ScPdGa5 in P4/mmm by MS1 -> atomic volume 17.2 Å3/atom
CdI2-type nickel dioxide by LDA+U (remark: doubtful: it relaxed to a cell whose proportions differ from the given one's by over 8%) -> lowest zone-center optical phonon frequency (negative if imaginary) 552.4 cm⁻¹